With a collision-limit estimate on r²SCAN-D4//PBE0-D3(BJ), we obtain for the gas-phase reaction Ru(C4H6)(CO)3 → Ru(CO)3 + butadiene (C4H6: butadiene) (remark: not checked against measurements) a log10 of an upper bound on the high-pressure rate constant in s⁻¹ (200 °C) of -9.3, a log10 of an upper bound on the high-pressure rate constant in s⁻¹ (300 °C) of -4.1 and a log10 of an upper bound on the high-pressure rate constant in s⁻¹ (400 °C) of -0.5.
With a collision-limit estimate on r²SCAN-D4//PBE0-D3(BJ), we obtain for the gas-phase reaction SnMe2(NH2)2 → SnMe2(NH2) + NH2 (remark: not checked against measurements) a log10 of an upper bound on the high-pressure rate constant in s⁻¹ (200 °C) of -13.5, a log10 of an upper bound on the high-pressure rate constant in s⁻¹ (300 °C) of -7.9 and a log10 of an upper bound on the high-pressure rate constant in s⁻¹ (400 °C) of -4.0.
With a collision-limit estimate on CCSD(T)//PBE0-D3(BJ), we obtain for the gas-phase reaction SbMe2(NH2) → SbMe2 + NH2 (remark: not checked against measurements) a log10 of an upper bound on the high-pressure rate constant in s⁻¹ (200 °C) of -12.3, a log10 of an upper bound on the high-pressure rate constant in s⁻¹ (300 °C) of -7.1 and a log10 of an upper bound on the high-pressure rate constant in s⁻¹ (400 °C) of -3.5.
With a collision-limit estimate on ωB97M-V//PBE0-D3(BJ), we obtain for the gas-phase reaction [GaH2(OiPr)]2 → 2 GaH2(OiPr) (remark: not checked against measurements) a log10 of an upper bound on the high-pressure rate constant in s⁻¹ (200 °C) of -0.9, a log10 of an upper bound on the high-pressure rate constant in s⁻¹ (300 °C) of 2.8 and a log10 of an upper bound on the high-pressure rate constant in s⁻¹ (400 °C) of 5.4.
With a collision-limit estimate on CCSD(T)//PBE0-D3(BJ), we obtain for the gas-phase reaction BiHMe2 → BiMe2 + H (remark: not checked against measurements) a log10 of an upper bound on the high-pressure rate constant in s⁻¹ (200 °C) of -11.0, a log10 of an upper bound on the high-pressure rate constant in s⁻¹ (300 °C) of -6.3 and a log10 of an upper bound on the high-pressure rate constant in s⁻¹ (400 °C) of -2.9.
Calculations on the gas-phase reaction SiCl2(NCMe) → SiCl2 + MeCN (NCMe: acetonitrile) with a collision-limit estimate on ωB97M-V//PBE0-D3(BJ) (remark: not checked against measurements; at the collision or kT/h limit) yield a log10 of an upper bound on the high-pressure rate constant in s⁻¹ (200 °C) of 13.0 and a log10 of an upper bound on the high-pressure rate constant in s⁻¹ (300 °C) of 13.1.
With a collision-limit estimate on PBE0-D3(BJ), we obtain for the gas-phase reaction GeMe3(SiMe3) → GeMe3 + SiMe3 (remark: not checked against measurements) a log10 of an upper bound on the high-pressure rate constant in s⁻¹ (200 °C) of -14.2, a log10 of an upper bound on the high-pressure rate constant in s⁻¹ (300 °C) of -8.4 and a log10 of an upper bound on the high-pressure rate constant in s⁻¹ (400 °C) of -4.2.
Calculations on the gas-phase reaction Ni(CO)3(thf) → Ni(CO)3 + THF (thf: tetrahydrofuran) with a collision-limit estimate on ωB97M(2)//PBE0-D3(BJ) (remark: not checked against measurements) yield a log10 of an upper bound on the high-pressure rate constant in s⁻¹ (200 °C) of 9.6, a log10 of an upper bound on the high-pressure rate constant in s⁻¹ (300 °C) of 11.1 and a log10 of an upper bound on the high-pressure rate constant in s⁻¹ (400 °C) of 12.1.
With a collision-limit estimate on r²SCAN-D4//PBE0-D3(BJ), we obtain for the gas-phase reaction WO2H2 → WO2H + H (remark: not checked against measurements) a log10 of an upper bound on the high-pressure rate constant in s⁻¹ (200 °C) of -19.6, a log10 of an upper bound on the high-pressure rate constant in s⁻¹ (300 °C) of -13.2 and a log10 of an upper bound on the high-pressure rate constant in s⁻¹ (400 °C) of -8.7.
With a collision-limit estimate on CCSD(T)//PBE0-D3(BJ), we obtain for the gas-phase reaction NH2F → NHF + H (remark: not checked against measurements) a log10 of an upper bound on the high-pressure rate constant in s⁻¹ (200 °C) of -24.9, a log10 of an upper bound on the high-pressure rate constant in s⁻¹ (300 °C) of -17.6 and a log10 of an upper bound on the high-pressure rate constant in s⁻¹ (400 °C) of -12.5.
Calculations on the gas-phase reaction TeH(CF3) → TeH + CF3 with a collision-limit estimate on CCSD(T)//PBE0-D3(BJ) (remark: not checked against measurements; spin-orbit coupling is treated only roughly) yield a log10 of an upper bound on the high-pressure rate constant in s⁻¹ (200 °C) of -6.2, a log10 of an upper bound on the high-pressure rate constant in s⁻¹ (300 °C) of -2.1 and a log10 of an upper bound on the high-pressure rate constant in s⁻¹ (400 °C) of 0.7.
With a collision-limit estimate on PBE0-D3(BJ), we obtain for the gas-phase reaction SnH3(NEtMe) → SnH2(NEtMe) + H (remark: not checked against measurements) a log10 of an upper bound on the high-pressure rate constant in s⁻¹ (200 °C) of -14.3, a log10 of an upper bound on the high-pressure rate constant in s⁻¹ (300 °C) of -8.9 and a log10 of an upper bound on the high-pressure rate constant in s⁻¹ (400 °C) of -5.1.